Simulation summary

formula & space group & case & method & remark & result \\
\hline
Co4Ni & Immm & (001) surface, 12.2 Å film & DFT-r2SCAN & - & density of states within about 0.2 eV of the Fermi level 0.916 states/eV per atom; spin polarisation near the Fermi level -67.91 %; largest spin moment on one atom 1.961 μB \\
Ba$_{2}$Pt$_{4}$InSn(10-10) surface & P-3m1, no. 164 & slab thickness = 4.0 Å & DFT-r2SCAN & - & density of states within about 0.2 eV of the Fermi level 0.518 states/eV per atom \\
LaAuCu2 & - & (11-20) film, about 9 Å thick (on the ordered crystal's own axes), with Zn for the outermost Au & DFT-PBEsol & doubtful & density of states within about 0.2 eV of the Fermi level 0.772 states/eV per atom \\
TiTa2C2 & C2/c & - & vdW-DF2 & - & density of states within about 0.2 eV of the Fermi level 0.554 states/eV per atom \\
Ti4VGa5 & P4/mmm & (110) surface, 7.7 Å film & r2SCAN+D3(BJ)-ATM & - & density of states within about 0.2 eV of the Fermi level 0.896 states/eV per atom \\
Ni$_{2}$AuCu(110) surface & P4mm, no. 99 & slab thickness = 3.8 Å & HSEsol & - & density of states within about 0.2 eV of the Fermi level 0.158 states/eV per atom; spin polarisation near the Fermi level 32.81 %; largest spin moment on one atom 0.976 μB \\
Mg2Pd3Sn & P-3m1 & (10-10) surface, 11.7 Å film & HSE03 & - & density of states within about 0.2 eV of the Fermi level 0.322 states/eV per atom \\
Pt$_{4}$Ni$_{5}$ & C2/m, no. 12 & - & DFT-r2SCAN & - & density of states within about 0.2 eV of the Fermi level 1.038 states/eV per atom; spin polarisation near the Fermi level -69.03 %; largest spin moment on one atom 0.950 μB \\
NaFeH$_{3}$(11-20) surface & P6$_{3}$/mmc, no. 194 & slab thickness = 7.5 Å & DFT-PBEsol & - & density of states within about 0.2 eV of the Fermi level 0.462 states/eV per atom; spin polarisation near the Fermi level -66.80 %; largest spin moment on one atom 1.618 μB \\
TiNi$_{4}$Cu$_{3}$ & I4/mmm, no. 139 & - & DFT-PBEsol & - & density of states within about 0.2 eV of the Fermi level 0.644 states/eV per atom; shear modulus (Hill average) 73.26 GPa; Young's modulus (Hill average) 195.4 GPa; elastic constant C11 259.1 GPa; elastic constant C12 154.8 GPa; elastic constant C13 174.9 GPa \\
Pd$_{2}$AuIn$_{2}$ & - & (100) film, thickness ≈ 11 Å, indices referred to the ordered cell, Sn substituted for the outermost In & DFT-r2SCAN & - & density of states within about 0.2 eV of the Fermi level 0.331 states/eV per atom \\
WIr & P4/mmm & (110) surface, 7.8 Å film & DFT-PBEsol & - & density of states within about 0.2 eV of the Fermi level 0.962 states/eV per atom \\
RhAl$_{3}$(11-20) surface & P6$_{3}$/mmc, no. 194 & slab thickness = 6.4 Å & DFT-HSE06 & - & density of states within about 0.2 eV of the Fermi level 0.288 states/eV per atom \\
SrRhCoSi2 & I-4m2 & (100) surface, 6.0 Å film & DFT-PBEsol & doubtful & density of states within about 0.2 eV of the Fermi level 0.607 states/eV per atom \\
Ru$_{3}$CuAl$_{2}$(11-20) surface & P-3m1, no. 164 & slab thickness = 4.2 Å & DFT-r2SCAN & - & density of states within about 0.2 eV of the Fermi level 1.207 states/eV per atom \\
Zr$_{3}$CP(100) surface & Cmcm, no. 63 & slab thickness = 6.9 Å & DFT-r2SCAN & - & density of states within about 0.2 eV of the Fermi level 0.718 states/eV per atom \\
Ti$_{2}$CrCo(110) surface & Fm-3m, no. 225 & slab thickness = 8.4 Å & vdW-DF-C09 & - & density of states within about 0.2 eV of the Fermi level 1.044 states/eV per atom; spin polarisation near the Fermi level -23.35 %; largest spin moment on one atom 2.644 μB \\
TaMo$_{3}$S$_{4}$Se$_{4}$ & Pm, no. 6 & sheet, 2L & HSE06+D3(BJ) & - & density of states within about 0.2 eV of the Fermi level 0.187 states/eV per atom \\
Nb3Ru & Cmcm & (110) surface, 10.4 Å film & optB86b-vdW & - & density of states within about 0.2 eV of the Fermi level 0.930 states/eV per atom \\
SrCuS2 & Cmcm & - & TM & - & density of states within about 0.2 eV of the Fermi level 0.148 states/eV per atom \\
MgTiZn$_{2}$(110) surface & Fm-3m, no. 225 & slab thickness = 6.7 Å & DFT-PBEsol & - & density of states within about 0.2 eV of the Fermi level 0.711 states/eV per atom \\
Pt$_{2}$ZnGa$_{2}$ & - & (100) film, thickness ≈ 14 Å, indices referred to the ordered cell, Sn substituted for the outermost Ga & DFT (LDA) & - & density of states within about 0.2 eV of the Fermi level 0.285 states/eV per atom \\
Ti$_{2}$NbIn(001) surface & Cmcm, no. 63 & slab thickness = 9.4 Å & r2SCAN+SOC & - & density of states within about 0.2 eV of the Fermi level 1.249 states/eV per atom \\
MoCoNi$_{2}$ & - & (001) film, thickness ≈ 8 Å, indexed as {0001} in the underlying hexagonal cell & DFT-r2SCAN & - & density of states within about 0.2 eV of the Fermi level 0.817 states/eV per atom \\